When GaAlBAs3 (Imm2) is calculated with vdW-DF3-opt2 (remark: doubtful), the mean electron mass is 0.13 electron masses. When SbSeCl (C2/m) is calculated with rVV10, the mean electron mass is 0.30 electron masses.